{"compound": "Pt2NiCu9", "space_group": "Cmmm", "system": "neutral B interstitial, 24-atom cell", "method": "DFT (r2SCAN)", "displacement d_max of the most displaced host atom [Å]": 0.173}
{"compound": "willemite-II Si3N4", "space_group": "I-43d, #220", "system": "neutral hydrogen in an interstitial position, 28-site supercell", "method": "DFT (r2SCAN)", "displacement d_max of the most displaced host atom [Å]": 0.086}
{"compound": "HfCrAl4", "space_group": "Pmma, #51", "system": "neutral nitrogen in an interstitial position, 24-site supercell", "method": "DFT (r2SCAN)", "displacement d_max of the most displaced host atom [Å]": 0.260}
{"compound": "RuCoNiAl", "space_group": "I-4m2", "system": "neutral B interstitial, 32-atom cell", "method": "DFT (r2SCAN)", "displacement d_max of the most displaced host atom [Å]": 0.172}
{"compound": "Rb2CaZn2Se4", "space_group": "C2/m, #12", "system": "neutral zinc interstitial, 36-site supercell", "method": "DFT (r2SCAN)", "displacement d_max of the most displaced host atom [Å]": 0.261}
{"compound": "Y4FeGe8", "space_group": "Pmm2, #25", "system": "neutral germanium vacancy defect (site 4 of 8), 26-site supercell", "method": "DFT (r2SCAN)", "displacement d_max of the most displaced host atom [Å]": 0.113}
{"compound": "FrMnO6At", "space_group": "P312, #149", "system": "neutral manganese interstitial, 27-site supercell", "method": "DFT (r2SCAN)", "remark": "not the ground state", "displacement d_max of the most displaced host atom [Å]": 0.467}
{"compound": "EuCd11", "space_group": "I4_1/amd, #141", "system": "neutral helium in an interstitial position, 24-site supercell", "method": "DFT-PBEsol", "displacement d_max of the most displaced host atom [Å]": 0.605}
{"compound": "RuTlTeO6", "space_group": "P312", "system": "neutral Ru interstitial, 27-atom cell", "method": "DFT-PBEsol", "displacement d_max of the most displaced host atom [Å]": 0.383}
{"compound": "YPt3P", "space_group": "Pm, #6", "system": "neutral platinum vacancy defect (12-fold site), 30-site supercell", "method": "DFT (r2SCAN)", "displacement d_max of the most displaced host atom [Å]": 0.129}
{"compound": "Y2Rh3PdIn2", "space_group": "P3m1, #156", "system": "neutral palladium interstitial, 32-site supercell", "method": "DFT (r2SCAN)", "displacement d_max of the most displaced host atom [Å]": 2.883}
{"compound": "In3AlP3Sb", "space_group": "Pm", "system": "neutral Sb interstitial, 32-atom cell", "method": "DFT (r2SCAN)", "displacement d_max of the most displaced host atom [Å]": 1.751}